VPtGa (space group No. 194) was studied in GGA-PBEsol (remark: not the ground state; doubtful; without LO-TO splitting), where its highest-frequency Γ mode without LO–TO splitting equals 242 cm-1.
Within HSE, Ba4GaTaO8 (space group No. 65) is found to have a threshold energy for strong absorption (10 per micrometer) of 5.664 eV, a R at 589 nm of 11.40 %, a real part of the complex refractive index at 589 nm of 2.020, an absorption index k at 589 nm of 0.000, a real part of the complex refractive index at 193 nm of 2.625 and an absorption index k at 193 nm of 0.542.
Within HISS, Mn4Si7 (space group No. 116) (uniaxially strained by +1.6% along [001], zero transverse strain) is found to have a calculated bandgap of 1.42 eV. Experiment gives unstrained Mn4Si7 (P-4c2) a band gap of 0.6 eV (from intrinsic conduction above 500 C, compositions MnSi1.73 to MnSi1.75).
Ba4YBiO8 (space group No. 65) (lattice fixed to that of Ba4YSbO8) was studied in MVS, where its calculated bandgap equals 3.23 eV.
Within SevenNet-l3i5 (machine-learned potential), IrRu8 (space group No. 139) is found to have a G_Hill of 99.70 GPa, a Hill Young's modulus EH of 271.5 GPa, an elastic stiffness constant C11 of 490.3 GPa, an elastic stiffness constant C12 of 199.5 GPa, an elastic stiffness constant C13 of 288.1 GPa and an elastic stiffness constant C33 of 414.0 GPa.
GeBi2Se4 (space group R-3m) (-1.6% biaxial strain in the (0001) plane) was studied in GGA-PBEsol, where its strain along the (0001) plane normal equals 2.093 %.
Within rSCAN, LaAlF6 (space group No. 225) (uniaxially strained by +2% along [110]) (remark: doubtful) is found to have a hole effective mass (harmonic mean over directions) of 5.642 m0.
In2Pb (space group No. 225) was studied in vdW-DF-cx, where its Fermi-surface average of vF equals 6.832 10⁵ m/s, its elastic stiffness constant C11 equals 36.22 GPa, its elastic stiffness constant C12 equals 34.45 GPa and its elastic stiffness constant C44 equals 0.14 GPa.
rhombohedral sulfur (-2.25% (11-20) biaxial strain) was studied in DD-r²SCANH, where its calculated bandgap equals 3.90 eV. As measured, unstrained S (Fddd) has a band gap of 2.65 eV (direct).
MnNi7 (space group No. 225) (under 8 GPa pressure) was studied in MACE-MPA-0 (machine-learned potential), where its average volume per atom equals 10.8 Å³/atom.
Within GGA-PBEsol, AuIn3P2Te2 (space group No. 115) is found to have a calculated bandgap of 0.00 eV.
Ge2N2O (space group No. 36) (uniaxially strained by -2% along [010]) was studied in PBE0@PBE, where its calculated bandgap equals 5.02 eV.